Calculated properties

GGA-PBEsol run on Pb₆SSe₄Te (P3m1) (remark: doubtful: the gap is so narrow that the bands may be inverted) finished: hole mass (harmonic mean over directions) = 0.103 m_e
r²SCAN run on TiCu₂BaS₄ (I222), 4.5 GPa finished: hole mass (harmonic mean over directions) = 0.376 m_e
MS2 run on ZrHf₂GeO₈ (C2/m) finished: hole mass (harmonic mean over directions) = 2.043 m_e
r²SCAN run on Rb₂SbSeCl₅ (I4mm) (remark: doubtful: the gap is so narrow that the bands may be inverted) finished: hole mass (harmonic mean over directions) = 0.802 m_e
GGA-PBEsol run on hexagonal diamond Si (P6₃/mmc), [112̄0], [0001] shear strain component = +0.75% (remark: doubtful: the gap is so narrow that the bands may be inverted) finished: hole mass (harmonic mean over directions) = 0.262 m_e; vs expt.: unstrained Si (Fd-3m): hole mass = 0.49 m_e (300 K)
r2SCAN+D3(BJ) run on MoW₂Se₄Te₂ (P3m1) finished: hole mass (harmonic mean over directions) = 0.919 m_e
WC run on SnSiGeO6 (P1), +1.6% biaxial strain in the (010) plane (remark: doubtful) finished: hole mass (harmonic mean over directions) = 4.227 m_e
r²SCAN run on Zr₄MgSr₃O₁₂ (P4̄2m) (remark: doubtful) finished: hole mass (harmonic mean over directions) = 1.182 m_e